crystal; space group; system; functional; remark; result
gas-phase reaction IrCl(PF3)2 + NH3 → Ir(NH2)(PF3)2 + HCl; -; -; transition-state theory on ωB97M-V//PBE0-D3(BJ); "not checked against measurements; the saddle lies below the separated products; the barrier from the reactants' complex may be much higher"; "log10(k′/s⁻¹), with k′ the pseudo-first-order rate constant at 100 Pa co-reactant and 200 °C -3.6; log10(k′/s⁻¹), with k′ the pseudo-first-order rate constant at 100 Pa co-reactant and 300 °C -2.5; log10(k′/s⁻¹), with k′ the pseudo-first-order rate constant at 100 Pa co-reactant and 400 °C -1.7"
formation of SiH3(OH) and Si(OH)3(CH2SiH3) from H2O and Si(OH)2(OSiH3)(CH2SiH3) in aqueous solution; -; undissociated species, c = 1 mol/L, pure H2O as implicit solvent only; DLPNO-CCSD(T)/CBS//B3LYP-D4 plus ωB97M-V/SMD solvation; checked against only a few measurements; Gibbs free energy of reaction at 25 °C 8.6 kJ/mol
silicon-rich amorphous SiN:H containing 13 at.% hydrogen (modeled as Si52N56H16); -; reaction Si-N + H2 → Si-H + H-N of one molecule with one Si-N bond, unreacted host alone, one representative scissile bond (1.75 Å), target Si centre bound to 4 N, leaving-group N bound to 3 Si at 125° and 127° to the scissile bond; r2SCAN+rVV10; the glass is a bond-switching model; "Bader atomic charge Q of the attacked silicon centre 3.10 e; Bader charge on the leaving N atom -2.33 e"
the aqueous equilibrium [Cu(HO2)(H2O)4]⁺ + HO2⁻ ⇌ [Cu(HO2)2(H2O)3] + H2O; -; ligand, in any protonation state: peroxide; r2SCAN-D4/SMD//B3LYP-D4 with 12 explicit outer waters; "the same calculation in ωB97M-V/SMD missed its lab check; the method's mean absolute error on like measurements is 1.9 log units"; log10 of the association constant at 25 °C 4.3
gaseous ZrCp(OH); -; name: (cyclopentadienyl)(hydroxo)zirconium; B2GP-PLYP-D3(BJ)//ωB97X-D3(BJ); "not checked against measurements; a ground state's spin is unsure"; "adiabatic EA 0.20 eV; anion VDE 0.29 eV"
H at an interstitial site in amorphous In-Ga-Zn oxide (In:Ga:Zn = 2:2:1 at. ratio); -; E_F − E_CBM = 0, Δμ = 0 with respect to ½H2; HSE06; "a learned potential made the glass; not checked against measurements"; "std. dev. over samples of E_f at the most stable site, charge +1 0.18 eV; standard deviation among samples of the energy of formation at the energetically most favourable site for charge -1, considering only hydridic H at charge -1 0.24 eV"
amorphous InGaZnO4 quenched at 3 K/ps; -; "Zn atom (with a share of the trapped electrons; neighbours O at 1.95, 1.96 and 2.10 Å; nearest metal In at 2.49 Å; 3.08 Å from the defect) at interstitial H (charge -1; as a hydroxyl; nearest metals Ga at 2.3 Å, Zn at 2.5 Å, Zn at 2.6 Å, In at 3.0 Å and Zn at 3.1 Å)"; r²SCAN; "not checked against measurements; a learned potential made the glass; it may ionize in a larger cell; metals trap two of the electrons, and in HSE06 such forms are almost never as stable as charge +1; without the cell's charged background, about 0.2 eV higher per unit of positive charge; with the core hole its sign may differ"; "Zn 1s XPS binding energy shift (initial-state approximation) referenced to the mean of all Zn sites in the defect-free film 0.58 eV; Zn 1s BE shift (initial state only, same atom, defective minus pristine) 0.18 eV"
amorphous indium-zinc oxide (1:5 In:Zn); -; "O atom (bonded to 4 Zn; 2.22 Å from the defect) at an O vacancy holding one H (charge +1; as H on metal; the missing O was bonded to 4 Zn; nearest metals Zn at 1.9 Å, Zn at 2.0 Å, Zn at 2.0 Å, Zn at 2.8 Å and Zn at 3.1 Å)"; r²SCAN; "not checked against measurements; a learned potential made the glass; without the cell's charged background, about 0.2 eV higher per unit of positive charge; with the core hole its sign may differ"; "O 1s XPS binding energy shift (initial-state approximation) referenced to the mean of all O sites in the defect-free film 0.19 eV; O 1s BE shift (initial state only, same atom, defective minus pristine) 0.29 eV"
initially bare Ni(100), after adsorbing 4.2 N per nm²; -; 0.96 nm² cell; r2SCAN+rVV10; "from a provisional projection; its electronic state is in doubt"; "mean ICOHP of the intact Ni–Ni back bonds before modification, for surface Ni bonded to 1 N of the added atoms -1.15 eV; mean ICOHP of the intact Ni–Ni back bonds after modification, for surface Ni bonded to 1 added N -0.98 eV"
the gas-phase dissociative electron attachment e⁻ + CoOI → CoI⁻ + O; -; -; r2SCAN-D4//ωB97X-D3(BJ); "not checked against measurements; a ground state's spin is unsure"; thermodynamic threshold (T = 0 K) 3.04 eV
Ru(0001)-p(2×2)-O (θ = 1/4, hcp sites); -; "surface Ru atom (bonded to O and 9 Ru, and to Mo of the adsorbate; 1.2 Å below the adsorbate-free surface's top heavy atom; one of 3 alike) beside reacted MoCl5 (split into Cl4Mo (on Ru) and Cl (on Ru)), coverage 0.99 × 10¹⁴ cm⁻²"; RPBE ΔSCF on r2SCAN+rVV10 geometries; "its lab check passed, but had no case like this; other products may be lower"; "binding energy of the Ru 3d5/2 photoemission line (zero at the Fermi level, calibrated using one measured line) 280.11 eV; Ru 3d5/2 chemical shift referenced to the substrate's own Ru 3d5/2 line 0.11 eV"
gas-phase reaction ZnH(NEtMe) → Zn + HNEtMe; -; -; PBE0-D3(BJ); not checked against measurements; "reaction enthalpy at 298 K -1.8 kJ/mol; entropy of reaction, ΔS_rxn (T = 298 K, P = 1 bar) 113 J/(mol K)"
amorphous In-Ga-Zn oxide (In:Ga:Zn = 4:1:1); -; "In atom (bonded to 5 O; to 6 O without the defect; 2.31 Å from the defect) at an O vacancy (charge 0; the missing O was bonded to 3 In and 1 Zn; nearest metals Zn at 1.9 Å, In at 2.0 Å, In at 2.1 Å, In at 2.3 Å and In at 3.7 Å)"; r²SCAN; "not checked against measurements; a learned potential made the glass; it may ionize in a larger cell; with the core hole its sign may differ"; "In 1s XPS binding energy shift (initial-state approximation) referenced to the mean of all In sites in the defect-free film 0.52 eV; In 1s BE shift (initial state only, same atom, defective minus pristine) 0.37 eV"
intermediate in the aqueous cleavage of the Ge-N bond of Ge(OH)3-NHGe(OH)3 (a cluster model of the oxidised surface of a nitride of Ge) by acid hydrolysis with H3O⁺; -; "3 further explicit waters, etchant at 1 mol/L, associative path; at this point: adduct"; ωB97M-V/SMD//B3LYP-D4; -; "Wiberg index of the scissile Ge–N bond to the leaving group 0.49; IAO partial charge of the central Ge 1.72 e; q_IAO(leaving N) -0.89 e"
α-Al2O3; -; Al-site Si neighboring an interstitial H atom, charge -1, spin 1/2, about C3 symmetry, nucleus: Al with 6 O at 1.84 to 1.98 Å, 3.2 Å from the atom with the most spin, mean of 3 alike; HSE06; the isotropic part lacks core polarization; "²⁷Al Fermi contact coupling A_iso 7.85 MHz; ²⁷Al anisotropic hyperfine constant b (A∥ = a + 2b) 0.84 MHz"
amorphous 1:3:6 indium-gallium-zinc oxide; -; Zn atom (bonded to 4 O at 1.97 to 2.17 Å), no defects, quench #2; r²SCAN; "such values missed their lab check; a learned potential made the glass"; "⁶⁷Zn C_Q -24.9 MHz; η (EFG) 0.65"
EtOH adsorbed on bare Si(100), with buckled dimers (p(2×2)); -; molecular adsorption, coverage 0.85 nm⁻²; r2SCAN+rVV10; this method missed its lab check; adsorption energy E_ads (negative = exothermic) -1.32 eV
organosilicate glass (SiCOH) with one methyl group to each Si (modelled as Si22C22O33H66); -; one HCl molecule, at one cell's lowest site, centred 2.69 Å from the nearest atom of the undisturbed glass, closest contact H to O 1.84 Å, at rest; r2SCAN+rVV10; the glass is a bond-switching model; "highest harmonic frequency of the guest (host atoms fixed) 2580 cm⁻¹; 2nd highest guest harmonic frequency in the frozen-host approximation 530 cm⁻¹; 3rd highest harmonic vibrational wavenumber of the guest in the rigid glass 440 cm⁻¹; ω_harm of the guest (4th highest mode, fixed host) 120 cm⁻¹; ω_harm of the guest (5th highest mode, fixed host) 90 cm⁻¹; ω_harm of the guest (6th highest mode, fixed host) 70 cm⁻¹"
α-quartz SiO2; P3221; vanadium (V, which isn't a vacancy) on Si's site, charge -1, spin 1, about C2 symmetry, nucleus: O with 2 Si at 1.61 to 1.63 Å, 4.04 Å from the atom with the most spin, mean of 2 alike; PBEsol on HSE06 geometries; -; "¹⁷O hyperfine coupling (A_xx + A_yy + A_zz)/3 -0.61 MHz; axial component of the ¹⁷O hyperfine tensor, (A∥ − A_iso)/2 -0.22 MHz; ¹⁷O quadrupolar coupling constant C_Q -4.91 MHz; spin density integrated over the atom's Voronoi cell 0.001 electrons"
the reaction Al(C2H5)F2* → AlF2* + C2H5* on Al/Ni-terminated NiAl(110); -; -; r2SCAN+rVV10//rev-vdW-DF2; this method puts whole depositions too far uphill; Δ_rE for separately adsorbed species 0.73 eV
gas-phase oxidative addition of SiH2Cl2 to RhCl(CO)2 to form Rh(SiH2Cl)Cl2(CO)2; -; -; ωB97M-V//ωB97X-D3(BJ); -; "Eckart tunneling correction factor for the highest transition state at 100 °C 1; Eckart tunneling correction factor for the highest transition state at 200 °C 1; Eckart tunneling correction factor for the highest transition state at 300 °C 1; Eckart tunneling correction factor for the highest transition state at 400 °C 1"
CH3C(CH3)OH_ads on rhodium (111); -; -; r2SCAN+rVV10//rev-vdW-DF2; "the same calculation in rev-vdW-DF2 missed its lab check; the slab's lower magnetic state isn't used"; formation energy w.r.t. CH4(g) + H2O(g) + H2(g) 1.75 eV
isolated neutral F–Tl diatomic system; -; lowest state identified, atoms colliding head-on, vs. initial relative kinetic energy; scalar-relativistic PBE0; not checked against measurements; "minimum interatomic separation R_min in a collision at 300 eV 0.739 Å; minimum interatomic separation R_min in a collision at 1000 eV 0.520 Å; minimum interatomic separation R_min in a collision at 3000 eV 0.3527 Å"
gas-phase dissociation SiCl3(NMe2) → SiCl3 + NMe2; -; -; CCSD(T)//ωB97X-D3(BJ); not checked against measurements; bond dissociation energy at 0 K 4.25 eV